Mn segregated to the coincidence interface between Ru(0001) and Si-terminated 3C-SiC(111) (one solute atom per 0.76 nm², matched at 4:3 surface cells, rotated by 30°, SiC strained by 1.4% and 1.4%) was studied in RPBE (remark: the same calculation in r2SCAN missed its lab check; an idealized interface, with no sites tried inside the SiC; includes a transfer of charge that parted faces wouldn't have), where its Rice-Wang change in the work of separation per solute atom (negative if embrittling) (solute on the SiC fracture surface) equals 0.18 eV.